Simulation summary

formula & symmetry & system & functional & remark & result & measured \\
\hline
Rh3Pd2PtO6 & C2/m & - & PBEsol & - & volume 11.8 A^3/atom & - \\
Ba5Sb2OS & P4/mmm, #123 & - & r2SCAN & - & lowest zone-center optical phonon frequency (negative if imaginary) -73.91 1/cm & - \\
L12 Pt3Sn & Pm-3m, #221 & -0.5% biaxial strain parallel to (111) & HSE06 & - & density of states within about 0.2 eV of the Fermi energy 0.231 states/eV per atom; average band velocity magnitude at EF 3.626 10⁵ m/s; E(ε) − E(0) 0.833 meV atom⁻¹; mean biaxial stress (tension positive) -1.703 GPa & - \\
RbAlIn2I6 & R3, #146 & - & HISS & - & calculated band gap 2.92 eV & - \\
AlGa3N3P & Cm, #8 & - & PBEsol & - & density of states within about 0.4 eV of the Fermi energy 0.038 states/eV per atom; maximum phonon frequency at Γ (simulation cell) 598.7 1/cm; E_mix (ref. Ga4N3P and Al4N3P, both Cm) -3.489 meV atom⁻¹ & - \\
NbRhAu & I4mm, #107 & - & AM05 & - & density of states within about 0.2 eV of the Fermi energy 0.655 states/eV per atom; average band velocity magnitude at EF 3.388 10⁵ m/s & - \\
Rb2HfCl2I4 & C2/m, #12 & - & HSEsol & - & calculated band gap 3.26 eV & - \\
SrPdTe & P-6m2 & - & PBEsol & - & cell length a 4.573 Å; lattice parameter c 4.286 Å; ρ_calc 6.882 g/cm³; nearest-neighbor distance averaged over all atoms 2.894 Å & - \\
WIr2Rh & Cmcm, #63 & - & r2SCAN & - & E_form -0.34 eV atom⁻¹ & - \\
beryllium oxide & P42/mnm, #136 & [110] axis strained uniaxially by -1% & HSE06+BSE & - & binding energy of the first direct exciton 0.727 eV; lowest bright exciton energy 8.577 eV; n_BSE(589 nm) 1.753 & unstrained BeO (bromellite (wurtzite type), P63mc): refractive index = 1.719 (at 589 nm); unstrained BeO (wurtzite, P63mc): exciton binding energy = 175 meV \\
Mg3Cd2ZnTe6 & P3m1, #156 & - & r2SCAN & - & electron band mass 0.16 m0 & - \\
SrCaO2 & P4/mmm & - & r2SCAN & without LO-TO splitting & highest Γ-point phonon frequency 387 1/cm & - \\
Hg2SnSiBi4 & I-4 & - & rSCAN & - & density of states within about 0.4 eV of the Fermi energy 0.188 states/eV per atom & - \\
Zn2SnO4 & Cmmm & - & HSE06 & - & volume 11.8 A^3/atom & - \\
Mg3Nb2O8 & C2/m, #12 & - & r2SCAN+D3(BJ)-ATM & - & calculated band gap 4.82 eV & - \\
titanium orthosilicate & I-4, #82 & +1.5% biaxial strain parallel to (001) & QSGW & - & calculated band gap 8.97 eV & - \\
Au2ZnSiS2Te2 & C2 & - & PBEsol & - & volume 25.6 A^3/atom & - \\
WTaS3Se & P3m1 & - & rVV10 & without LO-TO splitting & highest Γ-point phonon frequency 368 1/cm & - \\
Mo2Ru4CuAl & R-3m, #166 & - & r2SCAN & - & cell length a 4.279 Å; lattice parameter c 20.97 Å; ρ_calc 10.29 g/cm³; nearest-neighbor distance averaged over all atoms 2.592 Å & - \\
Pt5Ga & P2/m, #10 & - & PET-OMat-S (machine-learned potential) & - & maximum phonon frequency at Γ (simulation cell) 195.4 1/cm & - \\
Y2NbVO8 & I-4 & - & WC & doubtful & electron band mass 3.44 m0 & - \\
Li2AlGaI8 & C2, #5 & [001] axis strained uniaxially by +0.75% & r2SCAN & without LO-TO splitting & highest Γ-point phonon frequency 339 1/cm & - \\
Rb2PdSeS & C2/m, #12 & - & SCAN+rVV10 & doubtful & directionally averaged hole effective mass (harmonic mean) 1.627 m0 & - \\
scandium vanadate & Cmcm, #63 & - & HSE06 & doubtful & directionally averaged hole effective mass (harmonic mean) 2.321 m0 & - \\
Ti6CO2 & P-31m & - & LAK & - & density of states within about 0.2 eV of the Fermi energy 0.720 states/eV per atom & - \\
Ru2Co3Ag & P4/mmm, #123 & - & HSE06 & doubtful: it relaxed to a cell whose proportions differ from the given one's by over 8% & net magnetization 1.64 Bohr magnetons per atom & - \\
CsRb3TeHI & Imm2 & - & PBEsol & - & mean electronic dielectric constant ε∞ 3.574; zero-frequency electronic refractive index (directional average) 1.891 & - \\
MnNi3Ga2 & P-3m1, #164 & -0.75% biaxial strain parallel to (0001) & r2SCAN & without LO-TO splitting & highest Γ-point phonon frequency 264 1/cm & - \\
YB & Cmcm, #63 & - & MACE-MPA-0 (machine-learned potential) & - & volume 18.6 A^3/atom & - \\
SrCaZn2Cl8 & I-4, #82 & - & PET-MAD-S 1.6 (machine-learned potential) & - & incompressibility 40 GPa & - \\
CuPbSeTe & Pmn21, #31 & - & r2SCAN+rVV10 & - & volume 27.5 A^3/atom & - \\
Ba2LaRuO6 & R-3 & +0.75% biaxial strain in the (0001) plane & HISS & not the ground state & calculated band gap 3.22 eV & - \\